Relaxed structures from a DFT study of these cases:
- an O vacancy with added H near the interface of amorphous Al2O3 on amorphous SiO2
- an O vacancy near the interface of amorphous Al2O3 on amorphous SiO2

They can include metastable forms and reference structures, such as a clean host or a free molecule. Learned potentials proposed many of the starting structures, and made any amorphous part.

A periodic cell (Al52O147Si35, charge -2), relaxed in r2SCAN:
234
Lattice="11 0 0 0 11 0 0 0 24.3453" pbc="T T T"
Al 2.339 8.746 0.03
Al 5.354 0.999 0.144
Al 2.499 2.911 0.133
Si 7.109 7.412 0.205
O 2.99 6.141 0.298
O 4.162 8.684 0.254
O 1.014 1.991 0.35
Si 8.88 5.166 0.436
O 4.08 2.166 0.499
Al 5.982 4.804 0.597
O 2.516 10.428 0.634
Al 0.97 0.272 0.814
Al 10.491 2.831 0.876
O 9.396 1.566 1.178
O 7.633 4.363 1.16
O 6.053 6.554 1.153
Al 9.825 7.785 1.227
O 8.057 8.353 1.177
O 1.864 8.077 1.605
O 9.504 6.071 1.666
O 5.192 0.222 1.757
O 2.594 3.639 1.772
Al 4.125 9.803 1.758
Al 2.356 6.389 1.908
O 5.401 4.104 2.075
Al 4.14 2.936 2.185
O 10.864 3.578 2.424
O 0.643 10.903 2.531
Al 8.492 1.313 2.597
O 5.603 8.63 2.636
O 10.511 8.57 2.577
Al 7.33 9.149 2.748
O 7.49 10.877 2.818
O 1.134 5.587 2.868
Al 5.358 6.852 2.868
Al 1.285 9.218 2.886
Al 7.096 4.162 3.029
Al 10.264 5.182 3.042
O 7.064 2.314 3.129
Al 1.487 3.751 3.184
O 3.629 6.54 3.195
O 3.066 9.902 3.159
Al 5.907 0.909 3.327
O 4.376 2.009 3.653
O 8.708 4.436 3.733
O 1.592 2.084 3.939
O 6.299 5.694 3.856
O 8.239 8.301 3.937
Al 0.316 0.896 3.969
O 9.606 1.42 3.965
Al 10.185 8.033 4.298
O 2.741 4.158 4.403
O 10.171 6.293 4.391
O 1.001 8.525 4.486
Al 3.767 10.373 4.693
O 5.477 10.826 4.694
Al 2.997 5.834 4.831
Al 3.095 2.41 5.009
Al 9.353 2.434 5.412
O 10.753 3.48 5.466
Al 9.145 5.218 5.46
O 3.496 8.843 5.509
O 0.252 10.921 5.464
O 2.936 0.607 5.625
Al 6.194 5.978 5.712
Al 7.892 8.229 5.705
O 4.383 5.804 5.845
O 6.08 7.817 5.887
O 9.758 8.605 5.943
O 7.942 6.405 5.98
Al 1.836 8.371 6.016
O 8.315 3.666 6.119
O 7.835 10.055 6.083
O 1.955 6.621 6.175
Al 6.381 0.017 6.307
Al 9.598 10.412 6.367
O 6.465 1.683 6.549
Al 1.561 0.173 6.662
O 9.435 1.235 6.676
O 3.464 3.038 6.661
Al 4.713 8.501 6.7
O 10.243 5.521 6.893
O 6.066 4.616 6.957
Al 7.019 3.164 7.189
Al 10.89 3.911 7.16
Al 4.337 4.566 7.319
O 1.722 9.546 7.381
O 5.482 9.966 7.371
O 1.111 1.567 7.615
O 1.472 4.271 7.737
Al 1.867 5.97 7.92
O 9.882 10.44 8.147
Al 2.473 2.853 8.239
Al 9.922 6.604 8.195
O 3.938 8.339 8.226
Al 10.371 1.254 8.292
O 3.552 5.815 8.369
O 10.022 3.038 8.493
O 8.746 7.911 8.598
O 0.578 6.937 8.69
O 7.171 3.237 8.97
O 4.152 3.559 8.972
O 8.766 5.447 9.001
Al 5.594 9.169 9.058
Al 2.752 9.362 9.066
Al 8.771 9.579 9.215
O 2.513 0.158 9.454
Al 7.712 6.741 9.496
O 7.086 10.136 9.461
Al 8.78 3.73 9.581
O 6.19 7.564 9.565
O 5.332 1.343 9.886
O 1.864 2.725 9.914
Al 5.649 3.297 10.008
O 10.9 0.839 10.074
Al 3.74 5.366 10.166
O 4.426 9.725 10.211
O 8.449 1.271 10.314
O 1.854 5.405 10.264
Al 4.011 0.364 10.414
O 2.034 8.41 10.395
O 5.547 5.128 10.46
Al 6.823 0.597 10.578
Al 0.959 6.973 10.571
Al 1.523 1.193 10.674
O 9.38 9.843 10.815
Si 9.622 0.4 11.026
O 10.293 7.206 11.038
O 9.293 3.869 11.22
O 7.777 6.587 11.238
O 4.006 6.901 11.203
Al 1.613 3.872 11.272
Al 5.82 6.796 11.277
O 6.289 2.8 11.573
O 3.386 3.999 11.746
O 2.956 0.764 11.805
Si 3.06 8.175 11.918
O 0.898 2.206 12.118
Si 9.119 7.019 12.113
O 1.724 7.066 12.394
O 9.862 0.749 12.575
O 0.827 4.69 12.602
O 6.046 7.764 12.737
Si 9.153 4.281 12.769
Si 6.419 0.311 13.056
Si 6.513 3.139 13.116
O 9.526 5.811 13.095
O 8.647 8.211 13.094
Si 10.759 1.921 13.258
O 7.64 4.242 13.328
Si 3.337 0.897 13.416
Si 3.666 3.905 13.357
O 4.819 0.348 13.473
Si 1.52 5.832 13.459
O 9.929 3.208 13.688
Si 7.138 8.438 13.691
O 6.92 1.716 13.8
O 5.216 3.897 13.751
O 3.116 2.446 13.863
O 6.992 10.04 13.898
O 2.913 5.176 14.053
O 2.419 0.011 14.414
O 0.233 1.341 14.68
O 0.665 6.4 14.698
O 7.057 7.791 15.193
Si 1.283 0.448 15.476
Si 0.001 6.482 16.139
O 0.588 10.162 16.14
O 9.822 5.401 16.421
O 10.357 7.942 16.436
O 1.889 1.309 16.691
Si 6.889 7.869 16.776
O 1.175 6.231 17.216
O 5.423 7.327 17.225
Si 10.782 9.286 17.217
O 7.143 9.436 17.252
O 8.176 1.232 17.534
O 7.819 6.749 17.5
O 1.744 3.7 17.676
Si 8.857 5.544 17.721
O 3.184 8.271 17.91
O 9.536 10.07 17.86
Si 1.919 2.15 18.041
O 8.191 4.05 17.953
Si 8.031 10.62 17.966
Si 1.89 5.21 18.215
O 3.453 5.654 18.235
Si 4.239 7.088 18.264
Si 8.041 2.538 18.546
O 0.686 8.915 18.503
O 3.358 1.913 18.758
O 9.761 6.094 18.966
Si 2.199 8.928 19.002
O 0.812 1.62 19.137
O 6.575 2.279 19.226
O 2.666 10.433 19.264
O 7.385 10.761 19.465
O 1.132 5.252 19.664
O 9.118 2.426 19.781
O 4.729 7.222 19.824
Si 3.394 0.73 19.864
Si 6.417 0.908 20.102
O 4.906 0.367 20.166
Si 10.691 5.748 20.25
O 2.339 8.036 20.346
Si 0.87 1.383 20.761
O 9.747 4.696 21.029
O 2.461 1.215 21.126
Si 3.694 7.496 21.056
Si 9.634 3.12 21.168
O 0.044 0.126 21.333
O 0 6.825 21.389
O 0.155 2.636 21.48
O 6.75 1.22 21.617
O 4.322 8.697 21.942
O 3.436 6.214 21.98
O 9.979 8.995 22.146
O 8.63 2.793 22.386
Si 0.04 7.857 22.622
Si 10.201 10.52 22.598
O 8.775 0.227 22.838
Si 7.77 1.488 22.824
O 1.554 8.351 22.918
O 2.56 4.01 23.182
Si 3.495 5.312 23.33
Si 5.054 9.152 23.279
O 6.445 8.322 23.431
O 5.186 10.717 23.36
O 5.046 4.851 23.538
O 8.008 6.231 23.866
O 10.976 10.488 24.005
O 6.872 1.752 24.133
O 10.497 7.364 24.06
O 9.984 4.188 24.229

A periodic cell (Al52O147Si35, charge -1, net moment 1 μB), relaxed in r2SCAN:
234
Lattice="11 0 0 0 11 0 0 0 24.3453" pbc="T T T"
Al 2.368 8.486 0.033
Al 5.353 1.027 0.134
Al 2.473 2.93 0.142
O 2.874 6.331 0.223
Si 7.094 7.419 0.24
O 4.18 8.708 0.312
O 1.011 1.98 0.366
Si 8.865 5.16 0.441
O 4.05 2.171 0.5
Al 5.969 4.819 0.614
O 2.42 10.328 0.585
Al 0.905 0.235 0.745
Al 10.472 2.818 0.866
O 9.374 1.557 1.175
O 7.62 4.362 1.177
O 6.031 6.556 1.174
Al 9.811 7.777 1.228
O 8.052 8.335 1.222
Al 3.891 9.983 1.633
O 5.142 0.231 1.748
O 9.509 6.058 1.668
O 1.833 8.04 1.665
O 2.601 3.7 1.769
Al 2.341 6.359 1.939
O 5.395 4.106 2.092
Al 4.133 2.944 2.188
O 10.859 3.569 2.415
O 0.6 10.891 2.48
Al 8.463 1.3 2.587
O 10.477 8.567 2.587
O 5.684 8.552 2.817
Al 7.338 9.122 2.807
O 7.46 10.864 2.823
O 1.13 5.566 2.917
Al 5.376 6.834 2.908
Al 1.231 9.215 2.872
Al 7.093 4.146 3.041
Al 10.261 5.172 3.044
O 7.042 2.3 3.132
Al 1.473 3.726 3.187
O 3.635 6.482 3.194
O 3.027 9.918 3.156
Al 5.894 0.881 3.329
O 4.364 1.995 3.647
O 8.714 4.409 3.754
Al 0.283 0.894 3.908
O 1.595 2.044 3.897
O 6.322 5.668 3.894
O 9.579 1.42 3.953
O 8.28 8.334 4.019
Al 10.15 8.037 4.319
O 2.72 4.111 4.422
O 10.15 6.294 4.387
O 0.977 8.524 4.478
Al 3.779 10.339 4.677
O 5.473 10.833 4.741
Al 3 5.787 4.814
Al 3.096 2.377 4.992
Al 9.368 2.423 5.408
O 0.208 10.918 5.412
O 10.802 3.421 5.468
Al 9.134 5.223 5.451
O 2.928 0.579 5.604
O 3.504 8.843 5.567
Al 6.199 5.97 5.742
O 4.393 5.725 5.815
Al 7.885 8.226 5.774
O 7.952 6.403 6.022
O 6.071 7.795 6.025
Al 1.828 8.337 5.967
O 9.775 8.576 6.019
O 8.357 3.664 6.149
O 7.824 10.043 6.147
O 1.975 6.603 6.173
Al 6.369 0.015 6.36
Al 9.587 10.401 6.393
Al 1.516 0.185 6.572
O 6.476 1.681 6.596
O 9.444 1.229 6.686
O 3.489 2.992 6.668
Al 4.712 8.545 6.794
O 10.285 5.517 6.856
O 6.094 4.612 6.991
Al 10.907 3.905 7.142
Al 7.051 3.161 7.204
Al 4.358 4.54 7.283
O 1.622 9.54 7.315
O 5.491 9.988 7.483
O 1.136 1.519 7.631
O 1.496 4.25 7.732
Al 1.89 5.947 7.917
Al 9.929 6.652 8.1
Al 2.486 2.82 8.214
O 9.873 10.449 8.178
Al 10.375 1.253 8.299
O 3.598 5.829 8.324
O 3.887 8.459 8.337
O 10.056 3.042 8.498
O 8.77 7.942 8.605
O 0.59 6.951 8.673
Al 2.505 9.379 8.9
O 7.202 3.215 8.991
O 4.183 3.58 8.991
O 8.801 5.471 8.957
Al 5.55 9.156 9.202
Al 8.755 9.601 9.255
O 2.564 0.064 9.5
Al 7.742 6.757 9.455
O 6.19 7.521 9.539
Al 8.812 3.765 9.562
O 7.064 10.102 9.58
O 1.915 2.716 9.899
O 5.282 1.234 9.954
Al 5.681 3.25 10.018
O 10.936 0.838 10.082
Al 3.807 5.284 10.09
O 1.908 5.425 10.206
O 8.473 1.242 10.328
O 2.029 8.424 10.346
Al 4.013 0.212 10.548
O 5.598 5.072 10.496
Al 0.952 6.937 10.541
O 4.49 9.546 10.615
Al 6.837 0.611 10.656
Al 1.543 1.21 10.682
O 9.433 9.837 10.837
Si 9.659 0.396 11.042
O 4.085 6.88 11.089
O 10.353 7.236 11.108
Al 1.63 3.897 11.248
O 9.319 3.909 11.204
O 7.819 6.607 11.204
Al 5.903 6.732 11.265
O 6.337 2.706 11.565
Si 3.169 8.142 11.598
O 3.399 4.002 11.726
O 2.871 0.679 11.856
O 0.921 2.3 12.092
Si 9.133 7.043 12.128
O 1.925 7.19 12.394
O 0.866 4.863 12.502
O 9.928 0.781 12.578
O 6.019 7.702 12.74
Si 9.165 4.302 12.758
Si 6.429 0.282 13.087
Si 6.534 3.092 13.113
O 9.498 5.832 13.116
O 8.611 8.23 13.084
Si 10.807 1.972 13.251
Si 3.684 3.903 13.335
O 7.653 4.203 13.3
O 4.8 0.333 13.403
Si 3.322 0.893 13.447
Si 1.606 5.923 13.43
O 9.99 3.266 13.674
O 5.235 3.873 13.707
Si 7.105 8.398 13.707
O 6.905 1.686 13.846
O 3.118 2.45 13.847
O 6.918 9.991 13.942
O 2.95 5.184 14.028
O 2.446 10.991 14.461
O 0.719 6.489 14.643
O 0.313 1.399 14.657
O 7.042 7.739 15.192
Si 1.295 0.472 15.504
Si 0.036 6.514 16.094
O 0.541 10.22 16.15
O 9.862 5.421 16.359
O 10.375 7.965 16.396
O 1.927 1.332 16.696
Si 6.904 7.847 16.782
O 1.212 6.249 17.163
O 5.444 7.309 17.241
Si 10.774 9.293 17.219
O 7.155 9.418 17.24
O 8.197 1.207 17.513
O 7.848 6.726 17.474
O 1.729 3.726 17.646
Si 8.898 5.526 17.671
O 8.241 4.027 17.885
O 3.204 8.272 17.901
O 9.528 10.037 17.902
Si 1.914 2.186 18.042
Si 8.028 10.606 17.973
Si 1.901 5.233 18.191
O 3.468 5.657 18.229
Si 4.252 7.088 18.273
Si 8.051 2.528 18.507
O 0.702 8.898 18.475
O 3.339 1.973 18.787
O 9.795 6.074 18.918
Si 2.214 8.949 18.975
O 0.788 1.645 19.108
O 6.565 2.286 19.153
O 2.657 10.471 19.174
O 7.359 10.775 19.459
O 1.156 5.286 19.642
Si 3.371 0.743 19.844
O 9.098 2.423 19.767
O 4.73 7.238 19.834
O 4.884 0.373 20.132
Si 6.387 0.939 20.064
Si 10.703 5.752 20.224
O 2.354 8.102 20.345
Si 0.829 1.363 20.726
O 9.762 4.691 20.996
O 2.414 1.169 21.11
Si 9.627 3.119 21.147
Si 3.688 7.521 21.055
O 10.963 0.109 21.242
O 10.987 6.829 21.369
O 0.138 2.613 21.474
O 6.677 1.316 21.578
O 3.398 6.218 21.947
O 4.316 8.675 21.998
O 9.926 8.979 22.111
O 8.621 2.806 22.368
Si 10.121 10.52 22.518
Si 0.002 7.863 22.603
O 8.682 0.217 22.734
Si 7.728 1.515 22.773
O 1.513 8.353 22.911
O 2.478 4.08 23.238
Si 3.424 5.373 23.326
Si 5.054 9.166 23.318
O 5.155 10.736 23.369
O 6.45 8.35 23.471
O 4.953 4.898 23.61
O 7.977 6.228 23.889
O 10.881 10.544 23.925
O 10.463 7.373 24.049
O 6.858 1.781 24.106
O 9.963 4.179 24.228

A periodic cell (Al52O147Si35), relaxed in r2SCAN:
234
Lattice="11 0 0 0 11 0 0 0 24.3453" pbc="T T T"
Al 2.388 8.358 0.048
Al 5.35 0.966 0.139
Al 2.494 2.88 0.151
O 2.858 6.301 0.197
Si 7.12 7.384 0.246
O 1.047 1.912 0.373
Si 8.892 5.115 0.411
O 4.197 8.646 0.355
O 4.069 2.128 0.519
Al 5.982 4.784 0.579
O 2.405 10.242 0.609
Al 0.908 0.169 0.754
Al 10.508 2.765 0.837
O 7.637 4.319 1.139
O 9.415 1.505 1.162
O 6.051 6.514 1.166
Al 9.843 7.726 1.24
O 8.079 8.27 1.261
O 9.552 5.995 1.642
Al 3.859 9.944 1.629
O 5.14 0.152 1.747
O 1.841 7.941 1.69
O 2.618 3.671 1.781
Al 2.364 6.258 1.937
O 5.421 4.077 2.074
Al 4.157 2.918 2.192
O 10.907 3.51 2.386
O 0.631 10.808 2.496
Al 8.492 1.242 2.559
O 10.499 8.502 2.612
Al 7.395 9.065 2.84
O 7.484 10.809 2.795
Al 5.41 6.747 2.901
O 5.775 8.443 2.94
Al 1.255 9.131 2.88
Al 7.119 4.087 2.998
Al 10.306 5.104 3.007
O 1.179 5.494 2.988
O 7.071 2.243 3.107
Al 1.488 3.635 3.221
O 3.669 6.394 3.176
O 3.076 9.794 3.196
Al 5.919 0.823 3.284
O 4.407 1.943 3.633
O 8.748 4.334 3.7
Al 0.311 0.807 3.907
O 9.61 1.342 3.939
O 1.634 1.941 3.91
O 6.37 5.605 3.899
O 8.367 8.396 4.118
O 10.13 6.256 4.312
Al 10.177 7.981 4.349
O 2.753 4.006 4.441
O 0.982 8.488 4.518
Al 3.863 10.207 4.708
O 5.538 10.79 4.719
Al 2.999 5.701 4.779
Al 3.154 2.275 4.983
Al 9.417 2.41 5.342
O 10.86 3.407 5.332
Al 9.119 5.197 5.359
O 0.223 10.835 5.437
O 2.978 0.464 5.6
Al 6.208 5.935 5.74
O 3.562 8.758 5.688
O 4.416 5.634 5.755
Al 7.868 8.199 5.834
O 7.965 6.381 5.972
Al 1.869 8.248 5.975
O 8.395 3.646 6.077
O 1.998 6.524 6.163
O 6.077 7.723 6.228
O 9.829 8.343 6.203
O 7.938 10.021 6.162
Al 6.464 0.003 6.285
Al 9.666 10.419 6.433
Al 1.571 0.074 6.574
O 6.55 1.65 6.629
O 9.512 1.253 6.669
O 3.585 2.887 6.668
O 10.295 5.53 6.735
Al 0.008 3.982 6.961
O 6.128 4.581 6.992
Al 4.709 8.503 7.004
Al 7.124 3.152 7.151
Al 4.378 4.514 7.222
O 1.617 9.43 7.342
O 5.565 10.005 7.385
O 1.257 1.43 7.635
O 1.607 4.209 7.572
Al 9.883 6.945 7.685
Al 1.903 5.902 7.956
Al 2.513 2.763 8.149
O 10.082 10.518 8.179
Al 10.49 1.348 8.253
O 10.169 3.152 8.322
O 3.678 5.909 8.253
O 8.767 8.14 8.545
O 0.507 6.959 8.553
O 3.925 8.757 8.617
O 8.727 5.711 8.743
O 7.39 3.289 8.948
O 4.308 3.63 8.959
Al 2.279 9.23 9.018
Al 5.701 9.603 9.129
Al 8.997 4.056 9.306
Al 8.94 9.729 9.264
Al 7.736 6.997 9.395
O 7.314 10.368 9.45
O 6.194 7.889 9.627
O 1.977 2.703 9.847
Al 5.878 3.6 9.852
O 1.89 5.382 9.882
O 2.263 10.797 9.851
O 5.096 0.056 10.033
Al 3.84 5.316 10.02
O 10.812 1.13 10.103
O 5.687 5.266 10.376
Al 0.714 6.711 10.41
O 1.895 8.115 10.448
Al 1.475 1.295 10.745
Al 6.74 0.569 10.758
O 8.345 1.355 10.876
O 9.766 4.184 10.871
O 9.566 9.964 10.854
Al 3.681 10.779 10.95
Al 1.604 4.016 11.108
O 7.777 6.74 11.132
O 4.025 6.79 11.15
O 10.274 7.347 11.099
Si 9.673 0.519 11.169
O 5.904 2.421 11.189
Al 5.889 6.924 11.238
O 3.344 4.132 11.619
Si 3.034 7.964 11.674
O 3.837 9.306 11.771
O 2.786 0.87 11.99
O 0.946 2.611 12.112
O 1.006 5.475 12.106
Si 9.061 7.115 12.109
O 7.59 4.024 12.287
Si 9.164 4.33 12.371
O 10.31 0.748 12.642
Si 6.426 3.011 12.671
O 6.02 7.746 12.786
O 9.318 5.795 13.003
O 2.255 7.549 13.018
Si 6.309 0.229 13.135
O 8.59 8.273 13.118
Si 3.695 3.977 13.215
Si 10.869 2.136 13.271
O 5.3 3.98 13.339
O 9.804 3.307 13.43
Si 1.651 6.104 13.472
O 4.718 0.342 13.589
Si 3.277 0.997 13.572
O 6.835 1.762 13.602
Si 7.093 8.431 13.776
O 3.215 2.575 13.887
O 2.878 5.149 13.978
O 6.9 10.028 14.049
O 2.305 0.147 14.527
O 0.574 6.333 14.627
O 0.358 1.798 14.757
O 7.059 7.74 15.239
Si 1.157 0.643 15.562
Si 10.964 6.518 16.107
O 0.254 10.416 16.055
O 10.382 8.015 16.327
O 9.777 5.455 16.405
O 1.845 1.303 16.838
Si 6.871 7.864 16.83
O 1.161 6.27 17.154
O 5.407 7.305 17.23
Si 10.71 9.363 17.162
O 7.084 9.441 17.274
O 8.169 1.21 17.572
O 1.717 3.748 17.643
O 7.807 6.758 17.554
Si 8.843 5.543 17.739
O 3.223 8.352 17.913
O 9.458 9.987 17.949
O 8.204 4.035 17.956
Si 7.979 10.605 18.025
Si 1.883 2.233 18.134
Si 1.865 5.26 18.183
O 3.421 5.707 18.208
Si 4.222 7.126 18.276
O 0.733 9.005 18.349
Si 8.022 2.53 18.574
O 3.315 2.018 18.86
O 9.767 6.092 18.961
Si 2.2 9.009 18.971
O 0.762 1.748 19.223
O 6.539 2.286 19.22
O 2.605 10.524 19.263
O 7.321 10.768 19.512
O 1.132 5.288 19.639
O 9.071 2.415 19.83
O 4.694 7.243 19.84
Si 3.345 0.788 19.919
Si 6.355 0.934 20.122
O 4.851 0.379 20.181
Si 10.689 5.746 20.249
O 2.315 8.114 20.322
Si 0.818 1.39 20.822
O 9.762 4.681 21.025
Si 3.634 7.503 21.051
O 2.41 1.233 21.195
Si 9.582 3.119 21.213
O 0.015 0.073 21.278
O 10.994 6.818 21.385
O 6.638 1.286 21.643
O 0.06 2.572 21.617
O 3.339 6.174 21.913
O 4.289 8.599 22.044
O 9.922 8.963 22.122
O 8.525 2.854 22.406
Si 10.133 10.501 22.532
Si 0.01 7.856 22.611
O 8.72 0.253 22.718
Si 7.716 1.508 22.807
O 1.526 8.329 22.92
O 2.481 4.031 23.247
Si 3.412 5.335 23.293
Si 5.048 9.113 23.343
O 5.116 10.685 23.377
O 6.469 8.337 23.5
O 4.947 4.886 23.59
O 8.002 6.201 23.88
O 10.859 10.489 23.957
O 10.482 7.35 24.055
O 6.868 1.712 24.166
O 9.995 4.131 24.21

A periodic cell (Al52O147Si35, charge -2), relaxed in r2SCAN:
234
Lattice="11 0 0 0 11 0 0 0 24.3453" pbc="T T T"
Al 2.306 8.863 0.019
Al 5.356 0.982 0.14
Al 2.491 2.856 0.124
Si 7.101 7.419 0.207
O 0.957 2.009 0.298
O 3.044 6.096 0.324
O 4.143 8.768 0.283
Si 8.876 5.195 0.438
O 4.093 2.146 0.505
O 2.35 10.524 0.509
Al 5.982 4.8 0.591
Al 0.814 0.295 0.776
Al 10.477 2.867 0.858
O 9.419 1.568 1.182
O 7.636 4.377 1.163
O 6.051 6.555 1.159
Al 9.835 7.806 1.208
O 8.057 8.363 1.171
O 1.871 8.101 1.574
O 9.495 6.098 1.669
O 5.241 0.187 1.752
O 2.579 3.587 1.762
Al 2.365 6.42 1.891
Al 4.317 9.685 1.867
O 5.397 4.11 2.075
Al 4.14 2.93 2.175
O 10.861 3.596 2.415
O 0.623 10.926 2.532
Al 8.509 1.319 2.598
O 10.517 8.585 2.563
O 5.649 8.605 2.657
O 1.149 5.598 2.844
Al 7.388 9.151 2.751
Al 1.299 9.251 2.847
O 7.52 10.876 2.835
Al 5.373 6.812 2.873
Al 7.11 4.163 3.026
Al 10.273 5.201 3.032
O 7.075 2.317 3.119
O 3.106 9.909 3.116
Al 1.491 3.76 3.167
O 3.638 6.567 3.192
Al 5.922 0.918 3.326
O 4.383 2.002 3.644
O 8.718 4.452 3.729
O 6.31 5.677 3.867
O 8.266 8.288 3.94
Al 0.316 0.91 3.973
O 9.608 1.437 3.973
O 1.584 2.105 3.956
Al 10.212 8.041 4.289
O 2.757 4.171 4.381
O 10.199 6.3 4.392
O 1.025 8.553 4.457
Al 3.765 10.394 4.679
O 5.484 10.823 4.682
Al 3.004 5.846 4.822
Al 3.096 2.424 5
Al 9.352 2.441 5.422
O 10.742 3.5 5.474
Al 9.165 5.218 5.457
O 3.507 8.86 5.491
O 0.254 10.932 5.467
O 2.936 0.619 5.616
Al 6.207 5.98 5.72
Al 7.913 8.226 5.707
O 4.389 5.817 5.842
O 6.094 7.82 5.88
O 9.782 8.611 5.939
O 7.957 6.404 5.979
Al 1.845 8.388 5.996
O 8.308 3.673 6.113
O 7.849 10.054 6.074
O 1.959 6.637 6.162
Al 6.393 0.015 6.297
Al 9.61 10.416 6.367
O 6.469 1.684 6.533
Al 1.566 0.184 6.661
O 9.436 1.24 6.681
O 3.463 3.051 6.653
Al 4.721 8.508 6.685
O 10.25 5.53 6.899
O 6.065 4.62 6.961
Al 7.017 3.165 7.185
Al 10.893 3.919 7.168
Al 4.336 4.576 7.317
O 1.73 9.553 7.37
O 5.495 9.968 7.362
O 1.114 1.578 7.614
O 1.477 4.282 7.736
Al 1.868 5.985 7.908
O 9.887 10.443 8.148
Al 2.475 2.862 8.238
Al 9.924 6.611 8.2
O 3.943 8.344 8.21
Al 10.374 1.259 8.295
O 3.55 5.823 8.367
O 10.024 3.044 8.496
O 8.748 7.918 8.597
O 0.581 6.943 8.693
O 7.171 3.237 8.965
O 4.152 3.564 8.966
O 8.765 5.453 9.002
Al 5.599 9.172 9.051
Al 2.758 9.363 9.061
Al 8.773 9.586 9.217
O 2.511 0.16 9.448
Al 7.714 6.749 9.499
O 7.087 10.142 9.46
Al 8.777 3.737 9.579
O 6.191 7.568 9.567
O 5.33 1.346 9.881
O 1.864 2.73 9.911
Al 5.648 3.3 10.006
O 10.9 0.843 10.075
Al 3.739 5.372 10.165
O 4.424 9.728 10.197
O 8.449 1.273 10.322
O 1.856 5.408 10.27
Al 4.011 0.366 10.408
O 2.039 8.411 10.391
O 5.547 5.129 10.459
Al 6.821 0.604 10.581
Al 0.961 6.975 10.575
Al 1.524 1.197 10.671
O 9.381 9.845 10.818
Si 9.624 0.402 11.032
O 10.295 7.211 11.046
O 9.29 3.875 11.218
O 7.778 6.594 11.24
O 4.009 6.904 11.202
Al 1.614 3.874 11.274
Al 5.822 6.796 11.282
O 6.292 2.797 11.567
O 3.388 3.994 11.746
O 2.956 0.763 11.8
Si 3.063 8.178 11.917
O 0.9 2.211 12.116
Si 9.12 7.023 12.12
O 1.73 7.07 12.397
O 9.874 0.746 12.58
O 0.829 4.694 12.603
Si 9.15 4.283 12.768
O 6.045 7.752 12.751
Si 6.41 0.305 13.057
Si 6.513 3.135 13.113
O 9.525 5.811 13.098
O 8.642 8.207 13.11
Si 10.764 1.926 13.259
O 7.637 4.241 13.324
Si 3.329 0.889 13.414
Si 3.665 3.898 13.357
O 4.811 0.342 13.479
Si 1.526 5.833 13.461
O 9.926 3.209 13.684
O 5.215 3.886 13.749
Si 7.132 8.433 13.706
O 6.918 1.71 13.795
O 3.112 2.439 13.862
O 6.986 10.037 13.9
O 2.918 5.172 14.053
O 2.401 10.998 14.398
O 0.243 1.362 14.686
O 0.676 6.4 14.704
O 7.042 7.802 15.215
Si 1.278 0.442 15.473
Si 0.014 6.47 16.146
O 0.551 10.175 16.138
O 9.826 5.395 16.417
O 10.373 7.93 16.447
O 1.919 1.282 16.685
Si 6.881 7.858 16.801
O 1.181 6.193 17.223
Si 10.774 9.282 17.224
O 5.426 7.284 17.255
O 7.119 9.423 17.298
O 8.187 1.211 17.535
O 7.832 6.745 17.506
O 1.708 3.656 17.695
Si 8.864 5.532 17.72
O 8.199 4.038 17.934
O 3.163 8.196 17.9
O 9.518 10.036 17.885
Si 1.905 2.105 18.047
Si 8.022 10.609 17.996
Si 1.882 5.167 18.229
O 3.452 5.595 18.255
Si 4.232 7.034 18.281
Si 8.034 2.53 18.53
O 0.69 8.923 18.504
O 3.335 1.899 18.789
O 9.764 6.067 18.973
Si 2.206 8.894 18.989
O 0.795 1.52 19.114
O 6.546 2.283 19.162
O 2.728 10.386 19.213
O 7.382 10.79 19.497
O 1.124 5.217 19.675
O 9.086 2.419 19.788
O 4.707 7.197 19.843
Si 3.387 0.69 19.866
Si 6.398 0.95 20.095
O 4.905 0.368 20.187
Si 10.684 5.715 20.264
O 2.325 8.025 20.35
Si 0.842 1.336 20.748
O 9.718 4.676 21.045
O 2.421 1.11 21.125
Si 3.67 7.477 21.073
Si 9.656 3.093 21.164
O 10.938 0.159 21.371
O 0.206 2.665 21.396
O 0.017 6.784 21.401
O 6.707 1.385 21.588
O 3.414 6.194 21.994
O 4.288 8.68 21.968
O 9.964 8.951 22.097
O 8.749 2.683 22.432
Si 0.04 7.843 22.611
Si 10.079 10.476 22.585
O 8.6 0.099 22.762
Si 7.742 1.466 22.809
O 1.54 8.36 22.924
O 2.587 3.973 23.189
Si 3.511 5.281 23.337
Si 5.037 9.173 23.28
O 5.208 10.735 23.314
O 6.414 8.325 23.449
O 5.075 4.841 23.516
O 7.994 6.244 23.862
O 10.483 7.351 24.045
O 10.766 10.466 24.035
O 6.875 1.746 24.136
O 9.975 4.225 24.22
